First-principles data

We ran DFT (LDA) on the Y_{Mo} defect in 2H-MoSe2 (1 in every 8 substituted) (remark: doubtful: the moment doesn't fit the electron count, so bands are partly filled on this k-mesh) and found that its net spin moment of the cell is 1.889 μB and its largest spin moment on one atom is 0.461 μB. We ran rVV10 on the neutral Vac_{S} defect (site 5 of 6) in ZrHf3S6Se2 (#156) (36-atom supercell) (remark: doubtful) and found that its net spin moment of the cell is 0.128 μB and its largest spin moment on one atom is 0.020 μB. When the Si_{As} defect (4-fold site) in PbMg4P2As2 (#123) (1 in every 8 substituted) is calculated with DFT (PBEsol), the substitution energy is 0.75 eV. We ran DFT (r2SCAN) on Sc substituting for Zr in Zr2RuPt3Si4 (P-4m2) (1 in 8) and found that its density of states within about 0.4 eV of the Fermi level is 0.345 states/eV per atom. We ran DFT (PBEsol) on Co4WTa (#186) and found that its bulk modulus is 297 GPa. When Cd3Pb3S4Se2 (#8) is calculated with DFT (r2SCAN), the lattice constant a is 15.27 Å, the lattice constant b is 4.466 Å and the lattice constant c is 10.58 Å. We ran r2SCAN+rVV10 on the Li_{Mg} defect (next to 1 Bi, 1 In and 10 Mg) in BiInMg14 (#187) (1 in every 42 substituted) (remark: doubtful) and found that its density of states within about 0.4 eV of the Fermi level is 0.371 states/eV per atom. We ran optB88-vdW on the neutral Al_{As} defect (site 2 of 4) in AlIn5As4Sb2 (#1) (24-atom supercell, referenced to the pure elements) (remark: doubtful: it includes the strain energy of another functional's geometry) and found that its formation energy is 1.93 eV. We ran DFT (r2SCAN) on SnSrSeS (#8) and found that its volume is 28.5 Å³/atom. When the neutral Vac_{N} defect in pyrite-type PdN2 (48-atom supercell, Pd-rich conditions) is calculated with BLYP (remark: doubtful: it includes the strain energy of another functional's geometry), the formation energy is 2.31 eV. When the (11-20) surface of Co2Ni7 (P-31m) (6.4 Å film) is calculated with EAM (force field), the surface energy is 2.07 J/m2. We ran DFT (r2SCAN) on the neutral H_{i} defect in In8Ag4Sr (#12) (26-atom supercell) and found that its density of states within about 0.4 eV of the Fermi level is 0.299 states/eV per atom. When NiFeHfSi2 (#119) is calculated with hybrid DFT (HSE06), the density of states within about 0.2 eV of the Fermi level is 0.305 states/eV per atom. We ran DFT (PBEsol) on SnAg2BeS4 (#121) and found that its volume is 20.5 Å³/atom. When In7HfPt12 (#187) (pair in the close arrangement) is calculated with DFT (PBEsol), the density of states within about 0.4 eV of the Fermi level is 0.261 states/eV per atom. When the Ba_{La} defect in PdLaSi (#198) (25% Ba substitution) is calculated with DFT (r2SCAN), the lattice constant a is 6.518 Å, the mean distance from the doped site to its 20 nearest neighbours is 3.669 Å and the change in volume per atom is 2.276 %. When the neutral W_{i} defect in VMo2WSe8 (#25) (24-atom supercell) is calculated with MS-PBEl, the density of states within about 0.4 eV of the Fermi level is 0.248 states/eV per atom, the spin polarisation near the Fermi level is 41.26 %, the net spin moment of the cell is 4.013 μB and the largest spin moment on one atom is 1.988 μB. When Al2CrTa3C2 (#156) is calculated with DFT (r2SCAN), the density of states within about 0.4 eV of the Fermi level is 0.414 states/eV per atom. When a slab model of the (100) surface of AlAu2Ca2 (roughly 15 angstroms thick, using the ordered phase's crystallographic axes, outermost gold atoms replaced by mercury) is calculated with DFT (PBEsol), the work function is 2.85 eV. We ran vdW-DF-cx on Cd substituting for Ti in AlB2-type TiB2 (P6/mmm) (1 in 8) (remark: doubtful: it includes the strain energy of another functional's geometry) and found that its substitution energy is 6.77 eV. When a neutral Cl interstitial in Cs2SeF2Cl4 (I4/mmm) (36-atom cell) is calculated with TM, the computed gap between filled and empty levels is 0.000 eV. We ran DFT (PBEsol) on the Cu2V (10-10) surface (#191) (7.2 Å thick film) and found that its density of states within about 0.2 eV of the Fermi level is 0.970 states/eV per atom. When the (11-20) surface of CsCrSe2 (R-3m) (3.9 Å film) is calculated with DFT (PBEsol), the net magnetic moment is 0.75 μB/atom. We ran PBEsol+DMFT on the In_{Fe} defect in cubic FeSrO3 (1 in every 7 substituted) and found that its largest lasting moment of a d shell in the paramagnet is 3.588 μB and its largest instantaneous moment of a d shell is 3.765 μB.